r2SCAN predicts that Mo4AlGeC2 (P-6m2) has a DOS within ~0.2 eV of EF of 0.540 states/eV per atom.

r²SCAN+D3(BJ) predicts that CdI2-type nickel dioxide ([1-100] axis strained uniaxially by +0.8%) (remark: doubtful) has a harmonic average of the effective mass of holes over crystal directions of 3.300 mₑ.

MS0 predicts that 1T-VTe2 (P-3m1) (-3% biaxial strain in the (0001) plane) has a net magnetization of 0.46 μB per atom.

HSE06 predicts that BaAgAl2 (R-3m) (remark: without LO-TO splitting) has a maximum zone-center phonon frequency (no LO-TO splitting) of 275 cm^-1.

HSE06 predicts that monoclinic Ca2Ag2MnNi7 (Pm) (remark: doubtful) has a heat of formation of -0.15 eV/atom.

r2SCAN gives monoclinic Pb2Cu2Cr2TeS5 (Pm) an average volume per atom of 20.7 Å³/atom.

PBEsol predicts that monoclinic LaAlSe2 (Cm) (external pressure of 1.5 GPa) has a median optical excitation energy of 2.323 eV.

evGW0@r²SCAN predicts that monoclinic CsNa2TaSe3O (Cm) (external pressure of 2 GPa) has a calculated smallest valence-to-conduction band gap at the same k-point of 4.823 eV.